Computed values

formula & space group & case & method & remark & result \\
\hline
ordered Ga0.25Al0.75P & P-43m & substitutional potassium impurity at the aluminum site, ordered phase of the alloy & DFT (r2SCAN) & this charge state isn't settled & distance from the K atom to its nearest neighbour, P (charge +1) 2.84 Å; displacement of the K atom from the lattice site (charge +1) 0.67 Å \\
H3PO4-facilitated reaction of water with SiH(SiH3)F-SiH3 (a silicon cluster model) that breaks the Si–Si bond in aqueous solution & - & microsolvated by 3 extra waters, 1 mol/L etchant, associative route & ωB97M-V/SMD//B3LYP-D4 & this method missed its lab check & electronic energy of the reactant complex relative to the separated reactants -46.2 kJ/mol; electronic energy of the first transition state relative to the separated reactants (Si-O forms and H transfer) 21.4 kJ/mol; electronic energy of the first intermediate relative to the separated reactants (adduct) 14.4 kJ/mol; electronic energy of the second transition state relative to the separated reactants (Si-Si breaks) 52.6 kJ/mol; electronic energy of the second intermediate relative to the separated reactants (with the bond broken and a new group on the center) 46.3 kJ/mol; electronic energy of the third transition state relative to the separated reactants (3 H transfers) 62.5 kJ/mol \\